Calculated properties

gaseous TiCl3(NMe2) (name: trichloro(dimethylamido)titanium) was studied in CCSD(T)//ωB97X-D3(BJ) (remark: not checked against measurements), where its vertical ionisation energy (VIE) equals 9.55 eV, its electron affinity (vertical) equals 1.43 eV and its adiabatic electron affinity equals 1.96 eV.